Computed values

crystal; symmetry; theory; formation energy from the elements [eV per atom]; experiment
Sc₂Ni₂GeTe; P4̄m2; PBE; -0.8; -
CrTi₂VO₈; Cmmm; r2SCAN; -2.9; -
(ClO₂)OsF₆; Pmmn; r2SCAN+rVV10; -1.4; -
zirconium chloronitride (ZrNCl); R3̄m; r2SCAN+D3; -2.2; -
CsGaBr₃; Fm3̄m; r2SCAN+rVV10; -1.3; -
K₂PoO₃; Cm; HSE06; -1.3; -
CsCl-type LiPb; -; PBE; -0.3; formation enthalpy -61.2 kJ/mol (β-brass type, 298 K)
MnHfO₃; R3̄; PBE; -2.5; -
Li₂WS₄; P4̄2c; r2SCAN; -1.0; -
CsK₂CrO₄; I4̄2m; r2SCAN+U; -2.0; -
LiSrAuC₄; C2; r2SCAN; 0.2; -
Pt₂Au₇In₃; P4/mmm; r2SCAN; -0.2; -
ZrSiO; P4/nmm; PBE; -1.8; -
ScAlCO; P6₃mc; r2SCAN+D4; -2.0; -
Mn₄Co₈InGe₃; Pm3̄m; r2SCAN; -0.2; -
LiSc₂SbTe₂; P3̄m1; r2SCAN; -1.3; -